1. TiNbMo<sub>2</sub>Al<sub>12</sub> (space group I4/mmm, no. 139): OFR2 N(E) within ~0.4 eV of E<sub>F</sub> 0.370 states/eV per atom
2. Nb<sub>4</sub>W<sub>3</sub>C<sub>3</sub>N<sub>4</sub> (space group P3m1, no. 156), Zr dopant on a W site (ZrW) (site 3 of 3), 16.7% Zr substitution: r2SCAN meta-GGA N(E) within ~0.4 eV of E<sub>F</sub> 0.239 states/eV per atom
3. Cu<sub>3</sub>PS<sub>4</sub> (space group P-43m, no. 215), neutral S-on-P antisite (SP), 32 atoms per supercell: DFT-LDA N(E) within ~0.4 eV of E<sub>F</sub> 0.366 states/eV per atom
4. Lu<sub>4</sub>Pd<sub>3</sub>PtSi<sub>4</sub> (space group C2, no. 5): DFT (PBEsol) (remark: doubtful: it relaxed to a cell whose proportions differ from the given one's by over 8%) N(E) within ~0.4 eV of E<sub>F</sub> 0.578 states/eV per atom, mixing energy relative to LuPtSi and LuPdSi in the I41md structure -0.316 meV/atom